At the r2SCAN meta-GGA level, Sn₂GeSiO₈ [C2/m, monoclinic] shows a conduction-band effective mass of 0.26 m_e.

At the HSE06 hybrid DFT level, BeZn₄S₄Te [R3m, rhombohedral] shows a conduction-band effective mass of 0.21 m_e.

According to DFT (PBEsol), zinc hafnium oxide (ZnHfO₃) [R3c, rhombohedral] has a conduction-band effective mass of 0.39 m_e.

According to TASK, barium silver phosphide (Ba₂AgP) [R3̄m, rhombohedral] has a conduction-band effective mass of 0.41 m_e.